Formula & System & Method & Remark & Ni 2p3/2 core-level shift with respect to the substrate line [eV] \\
\hline
bare Ni(111) & surface Ni atom (bonded to H and 9 Ni, and to N of the adsorbate; 0.2 Å above the adsorbate-free surface's top heavy atom) beside the adsorbed product of the step NH3 → NH2* + H* (NH3 dissociates at a bond to H), coverage 1.20 per nm² & RPBE ΔSCF on r2SCAN+rVV10 geometries & the product may have lower forms; about the mean of a spin-split line & 0.14 \\